{"compound": "NiAuSn3", "space_group": "P21/c", "system": "(001) surface, 8.4 Å film", "method": "r2SCAN+rVV10", "D(E) averaged from about 0.2 eV below to about 0.2 eV above EF [states/eV per atom]": 0.341}
{"compound": "InHf5", "space_group": "P-62m", "method": "DFT-PBEsol", "volume [Å^3/atom]": 21.4}
{"compound": "AlTa4C3 MAX phase", "system": "F substituting for C (site 2 of 2), 4.17% F substitution", "method": "DFT-r2SCAN", "lattice parameter along the a axis [angstrom]": 3.119, "cell parameter along the c axis [angstrom]": 24.37, "⟨d⟩ from the doped site to its 6 NNs [angstrom]": 2.430, "change in average atomic volume [%]": 0.505}
{"compound": "ordered AuBr0.5I0.5", "space_group": "P42cm", "system": "freestanding sheet, 1 layer thick", "method": "DFT-r2SCAN", "remark": "doubtful", "electron affinity [eV]": 2.93}